Computed values

formula & space group & case & functional & remark & computed smallest direct gap [eV] & experiment \\
\hline
hexagonal lanthanum sesquioxide & - & (0001) in-plane biaxial strain of +1.6% & GW (G0W0 from PBE) & - & 5.275 & La2O3 (C-form, Ia-3): optical gap = 5.6 eV (film, onset of strong absorption, UV absorption edge) \\
In3GaTeSe3 & P3m1 & (0001) in-plane biaxial strain of +2.4% & HSE06 & doubtful: the gap is so narrow that the bands may be crossed or inverted & 0.161 & - \\